Simulation summary

At the GGA-PBE level, CuHgI4K [No. 16] (remark: doubtful) shows a hole effective mass (harmonic mean over directions) of 1.734 m₀. According to DFT-LDA, YAlO3 [R-3c] has a hole effective mass (harmonic mean over directions) of 0.944 m₀. According to GGA-PBEsol, O2Si [No. 63] (+1% equibiaxial strain in (100), other strain components zero) (remark: doubtful) has a hole effective mass (harmonic mean over directions) of 2.040 m₀. At the GGA-PBEsol level, LaLuAl2O6 [P-3m1] (at 6 GPa) shows a hole effective mass (harmonic mean over directions) of 1.999 m₀. According to WC, AsLi2NbO6 [No. 146] (remark: doubtful) has a hole effective mass (harmonic mean over directions) of 3.086 m₀. According to r²SCAN, Cd5PbS2Se4 [No. 8] (remark: doubtful) has a hole effective mass (harmonic mean over directions) of 0.959 m₀. According to GGA-PBE, H2MoO6Zr [No. 148] has a hole effective mass (harmonic mean over directions) of 0.710 m₀. According to DFT-LDA, BaTeO4 [F-43m] (remark: doubtful) has a hole effective mass (harmonic mean over directions) of 2.114 m₀. At the GGA-PBE level, BaO6Sc2Zr [No. 155] (remark: doubtful) shows a hole effective mass (harmonic mean over directions) of 1.023 m₀. According to r²SCAN, AlN3Sc2 [No. 71] (-1.5% equibiaxial strain in (001)) has a hole effective mass (harmonic mean over directions) of 0.402 m₀, an energy relative to the unstrained structure of 8.177 meV/atom and an avg. in-plane stress (+ = tension) of -8.179 GPa. At the GGA-PBEsol level, α-N4Si3 (uniaxial [0001] strain of -1%) (remark: doubtful) shows a hole effective mass (harmonic mean over directions) of 1.320 m₀. At the GGA-PBE level, Al2GaN2P [No. 4] (+3% [100] uniaxial strain, lateral dimensions fixed) shows a hole effective mass (harmonic mean over directions) of 0.464 m₀, an energy relative to the unstrained structure of 9.572 meV/atom and a σ_uniaxial (tensile > 0) of 7.461 GPa. At the GFN1-xTB (tight binding) level, AlB3N4 [No. 6] (remark: doubtful) shows a hole effective mass (harmonic mean over directions) of 1.313 m₀. According to DFT-LDA, AlO4SiTl [No. 173] has a hole effective mass (harmonic mean over directions) of 1.914 m₀. At the GGA-PBEsol level, Cl5Cs3Zn [No. 140] (uniaxial [100] strain of +0.5%) (remark: doubtful) shows a hole effective mass (harmonic mean over directions) of 2.140 m₀. At the GGA-PBE level, a 2D sheet of In6SSe5 (both in-plane lattice constants changed by +2%) (remark: doubtful) shows a hole effective mass (harmonic mean over directions) of 2.620 m₀.